DFT results

We ran HSE06 on ScGaAlP3 (C222, No. 21) and found that its formation energy from the elements is -0.7 eV/atom.